Relaxed structures from a DFT study of Cl2 adsorbed on bare Ni(111)

They can include metastable forms and reference structures, such as a clean host or a free molecule. Learned potentials proposed many of the starting structures, and made any amorphous part.

A slab (Cl2Ni64, net moment 49.9 μB), relaxed in r2SCAN+rVV10 with the first 32 atoms held:
66
Lattice="9.8011 0 0 -4.9006 8.488 0 0 0 23" pbc="T T F"
Ni 0 1.415 5
Ni 2.45 1.415 5
Ni 4.901 1.415 5
Ni 7.351 1.415 5
Ni -1.225 3.537 5
Ni 1.225 3.537 5
Ni 3.675 3.537 5
Ni 6.126 3.537 5
Ni -2.45 5.659 5
Ni 0 5.659 5
Ni 2.45 5.659 5
Ni 4.901 5.659 5
Ni -3.675 7.781 5
Ni -1.225 7.781 5
Ni 1.225 7.781 5
Ni 3.675 7.781 5
Ni 1.225 0.707 7.001
Ni 3.675 0.707 7.001
Ni 6.126 0.707 7.001
Ni 8.576 0.707 7.001
Ni 0 2.829 7.001
Ni 2.45 2.829 7.001
Ni 4.901 2.829 7.001
Ni 7.351 2.829 7.001
Ni -1.225 4.951 7.001
Ni 1.225 4.951 7.001
Ni 3.675 4.951 7.001
Ni 6.126 4.951 7.001
Ni -2.45 7.073 7.001
Ni 0 7.073 7.001
Ni 2.45 7.073 7.001
Ni 4.901 7.073 7.001
Ni -1.21 2.115 8.981
Ni 1.239 2.11 8.979
Ni 3.69 2.112 8.979
Ni 6.138 2.112 8.977
Ni -2.44 4.249 8.997
Ni 0.018 4.246 9.002
Ni 2.467 4.239 8.985
Ni 4.918 4.256 9.016
Ni 1.236 6.35 8.998
Ni -3.657 6.355 9.007
Ni -1.213 6.359 8.987
Ni 3.696 6.36 8.988
Ni -4.88 8.47 8.984
Ni -2.442 8.466 9.028
Ni 0.002 8.475 8.994
Ni 2.477 8.465 9.013
Ni 0.023 1.438 10.954
Ni 2.48 1.425 10.969
Ni 4.927 1.413 10.964
Ni 7.366 1.412 10.969
Ni -1.201 3.489 10.956
Ni 1.259 3.511 10.971
Ni 3.695 3.509 10.97
Ni 6.147 3.498 10.968
Ni -2.409 5.612 11.007
Ni 0.045 5.629 11.023
Ni 2.457 5.619 10.957
Ni 4.921 5.599 11.019
Ni -3.643 7.806 11.001
Ni -1.196 7.79 11.023
Ni 1.262 7.786 10.954
Ni 3.66 7.792 11.01
Cl -1.183 6.358 12.817
Cl 4.902 7.065 12.781

A slab (Cl2Ni64, net moment 49.8 μB), relaxed in r2SCAN+rVV10 with the first 32 atoms held:
66
Lattice="9.8011 0 0 -4.9006 8.488 0 0 0 23" pbc="T T F"
Ni 0 1.415 5
Ni 2.45 1.415 5
Ni 4.901 1.415 5
Ni 7.351 1.415 5
Ni -1.225 3.537 5
Ni 1.225 3.537 5
Ni 3.675 3.537 5
Ni 6.126 3.537 5
Ni -2.45 5.659 5
Ni 0 5.659 5
Ni 2.45 5.659 5
Ni 4.901 5.659 5
Ni -3.675 7.781 5
Ni -1.225 7.781 5
Ni 1.225 7.781 5
Ni 3.675 7.781 5
Ni 1.225 0.707 7.001
Ni 3.675 0.707 7.001
Ni 6.126 0.707 7.001
Ni 8.576 0.707 7.001
Ni 0 2.829 7.001
Ni 2.45 2.829 7.001
Ni 4.901 2.829 7.001
Ni 7.351 2.829 7.001
Ni -1.225 4.951 7.001
Ni 1.225 4.951 7.001
Ni 3.675 4.951 7.001
Ni 6.126 4.951 7.001
Ni -2.45 7.073 7.001
Ni 0 7.073 7.001
Ni 2.45 7.073 7.001
Ni 4.901 7.073 7.001
Ni -1.211 2.126 8.994
Ni 1.236 2.122 8.982
Ni 3.687 2.115 8.982
Ni 6.136 2.125 9
Ni -2.438 4.237 8.988
Ni 0.002 4.239 9.011
Ni 2.463 4.247 8.996
Ni 4.919 4.229 9.002
Ni -1.217 6.347 9.01
Ni 3.686 6.346 8.996
Ni -3.653 6.356 8.997
Ni 1.231 6.356 8.981
Ni -4.893 8.479 8.978
Ni -2.43 8.476 8.984
Ni 0.021 8.477 8.994
Ni 2.451 8.483 8.996
Ni 0.027 1.392 10.967
Ni 2.465 1.404 10.972
Ni 4.901 1.409 10.966
Ni 7.371 1.383 10.952
Ni -1.196 3.505 11.018
Ni 1.254 3.49 10.954
Ni 3.685 3.511 10.969
Ni 6.121 3.517 11.022
Ni 2.485 5.639 11.018
Ni -2.45 5.668 11.018
Ni 0.023 5.654 10.994
Ni 4.902 5.663 10.956
Ni -3.664 7.785 10.97
Ni -1.238 7.799 10.953
Ni 1.239 7.792 11.013
Ni 3.719 7.785 10.955
Cl -2.417 4.229 12.812
Cl 1.232 6.362 12.814

A slab (Cl2Ni64, net moment 40.1 μB), relaxed in rev-vdW-DF2 with the first 32 atoms held:
66
Lattice="9.8913 0 0 -4.9457 8.5661 0 0 0 23.2116" pbc="T T F"
Ni 0 1.428 5.046
Ni 2.472 1.428 5.046
Ni 4.946 1.428 5.046
Ni 7.419 1.428 5.046
Ni -1.236 3.57 5.046
Ni 1.236 3.57 5.046
Ni 3.709 3.57 5.046
Ni 6.182 3.57 5.046
Ni -2.473 5.711 5.046
Ni 0 5.711 5.046
Ni 2.473 5.711 5.046
Ni 4.946 5.711 5.046
Ni -3.709 7.853 5.046
Ni -1.236 7.853 5.046
Ni 1.236 7.853 5.046
Ni 3.709 7.853 5.046
Ni 1.236 0.714 7.065
Ni 3.709 0.714 7.065
Ni 6.182 0.714 7.065
Ni 8.655 0.714 7.065
Ni 0 2.855 7.065
Ni 2.472 2.855 7.065
Ni 4.946 2.855 7.065
Ni 7.419 2.855 7.065
Ni -1.236 4.997 7.065
Ni 1.236 4.997 7.065
Ni 3.709 4.997 7.065
Ni 6.182 4.997 7.065
Ni -2.473 7.138 7.065
Ni 0 7.138 7.065
Ni 2.473 7.138 7.065
Ni 4.946 7.138 7.065
Ni -1.232 2.14 9.063
Ni 1.243 2.135 9.066
Ni 3.715 2.138 9.066
Ni 6.187 2.137 9.065
Ni -2.469 4.29 9.082
Ni 0.009 4.29 9.086
Ni 2.482 4.279 9.067
Ni 4.953 4.298 9.094
Ni -3.699 6.418 9.097
Ni -1.231 6.423 9.079
Ni 1.236 6.416 9.081
Ni 3.72 6.425 9.079
Ni -4.936 8.556 9.075
Ni -2.473 8.551 9.108
Ni -0.006 8.56 9.08
Ni 2.49 8.553 9.088
Ni 0.005 1.458 11.049
Ni 2.465 5.683 11.046
Ni 1.254 7.869 11.048
Ni 2.487 1.45 11.063
Ni 4.954 1.437 11.063
Ni 7.412 1.438 11.063
Ni -1.227 3.531 11.054
Ni 3.712 3.549 11.069
Ni 6.188 3.541 11.063
Ni 1.256 3.554 11.065
Ni -2.455 5.67 11.109
Ni 0.039 5.685 11.13
Ni 4.945 5.652 11.12
Ni -3.692 7.894 11.104
Ni -1.217 7.882 11.127
Ni 3.67 7.878 11.114
Cl 4.929 7.137 12.846
Cl -1.204 6.426 12.887

A slab (Cl2Ni64, net moment 40.4 μB), relaxed in vdW-DF2 with the first 32 atoms held:
66
Lattice="10.2343 0 0 -5.1172 8.8632 0 0 0 24.0166" pbc="T T F"
Ni 0 1.478 5.221
Ni 2.558 1.478 5.221
Ni 5.118 1.478 5.221
Ni 7.676 1.478 5.221
Ni -1.279 3.693 5.221
Ni 1.279 3.693 5.221
Ni 3.837 3.693 5.221
Ni 6.397 3.693 5.221
Ni -2.558 5.909 5.221
Ni 0 5.909 5.221
Ni 2.558 5.909 5.221
Ni 5.118 5.909 5.221
Ni -3.837 8.125 5.221
Ni -1.279 8.125 5.221
Ni 1.279 8.125 5.221
Ni 3.837 8.125 5.221
Ni 1.279 0.738 7.31
Ni 3.837 0.738 7.31
Ni 6.397 0.738 7.31
Ni 8.955 0.738 7.31
Ni 0 2.954 7.31
Ni 2.558 2.954 7.31
Ni 5.118 2.954 7.31
Ni 7.676 2.954 7.31
Ni -1.279 5.17 7.31
Ni 1.279 5.17 7.31
Ni 3.837 5.17 7.31
Ni 6.397 5.17 7.31
Ni -2.558 7.386 7.31
Ni 0 7.386 7.31
Ni 2.558 7.386 7.31
Ni 5.118 7.386 7.31
Ni -1.278 2.216 9.371
Ni 1.284 2.21 9.376
Ni 3.842 2.213 9.376
Ni 6.399 2.212 9.374
Ni -2.559 4.444 9.398
Ni 0.008 4.444 9.405
Ni 2.567 4.429 9.378
Ni 5.123 4.455 9.418
Ni -3.829 6.641 9.418
Ni -1.277 6.648 9.393
Ni 1.274 6.638 9.398
Ni 3.849 6.649 9.395
Ni -2.563 8.845 9.436
Ni 2.578 8.847 9.408
Ni -5.108 8.851 9.387
Ni -0.013 8.856 9.396
Ni 0.004 1.518 11.422
Ni 2.572 1.506 11.448
Ni 5.124 1.49 11.445
Ni 7.666 1.49 11.446
Ni -1.273 3.647 11.43
Ni 1.298 3.678 11.449
Ni 6.4 3.659 11.448
Ni 2.542 5.876 11.421
Ni 1.299 8.148 11.424
Ni 3.837 3.671 11.454
Ni 5.114 5.835 11.517
Ni -2.538 5.855 11.492
Ni 0.041 5.879 11.525
Ni -3.819 8.182 11.489
Ni -1.261 8.163 11.522
Ni 3.785 8.159 11.506
Cl 5.098 7.387 13.333
Cl -1.25 6.654 13.386

A slab (Cl2Ni64, net moment 42.4 μB), relaxed in RPBE with the first 32 atoms held:
66
Lattice="10.0491 0 0 -5.0245 8.7028 0 0 0 23.5819" pbc="T T F"
Ni 0 1.451 5.126
Ni 2.512 1.451 5.126
Ni 5.025 1.451 5.126
Ni 7.537 1.451 5.126
Ni -1.256 3.627 5.126
Ni 1.256 3.627 5.126
Ni 3.768 3.627 5.126
Ni 6.281 3.627 5.126
Ni -2.512 5.802 5.126
Ni 0 5.802 5.126
Ni 2.512 5.802 5.126
Ni 5.025 5.802 5.126
Ni -3.768 7.978 5.126
Ni -1.256 7.978 5.126
Ni 1.256 7.978 5.126
Ni 3.768 7.978 5.126
Ni 1.256 0.725 7.178
Ni 3.768 0.725 7.178
Ni 6.281 0.725 7.178
Ni 8.793 0.725 7.178
Ni 0 2.901 7.178
Ni 2.512 2.901 7.178
Ni 5.025 2.901 7.178
Ni 7.537 2.901 7.178
Ni -1.256 5.076 7.178
Ni 1.256 5.076 7.178
Ni 3.768 5.076 7.178
Ni 6.281 5.076 7.178
Ni -2.512 7.252 7.178
Ni 0 7.252 7.178
Ni 2.512 7.252 7.178
Ni 5.025 7.252 7.178
Ni -1.251 2.174 9.203
Ni 1.264 2.168 9.207
Ni 3.775 2.171 9.206
Ni 6.286 2.171 9.206
Ni 2.522 4.348 9.207
Ni -2.508 4.36 9.226
Ni 0.009 4.359 9.229
Ni 5.032 4.369 9.24
Ni -3.756 6.519 9.243
Ni -1.25 6.525 9.221
Ni 1.255 6.518 9.224
Ni 3.781 6.527 9.221
Ni -5.013 8.691 9.217
Ni -0.006 8.695 9.223
Ni 2.532 8.687 9.233
Ni -2.513 8.684 9.258
Ni 0.008 1.482 11.214
Ni 2.529 1.471 11.231
Ni 5.034 1.459 11.23
Ni 7.533 1.46 11.229
Ni -1.246 3.584 11.22
Ni 1.278 3.61 11.232
Ni 3.774 3.605 11.236
Ni 6.287 3.597 11.23
Ni 2.504 5.77 11.211
Ni 1.279 7.996 11.214
Ni 5.026 5.747 11.299
Ni -2.486 5.761 11.286
Ni 0.038 5.776 11.305
Ni -3.757 8.016 11.283
Ni -1.237 8 11.304
Ni 3.734 8 11.29
Cl -1.202 6.524 13.109
Cl 4.989 7.254 13.071
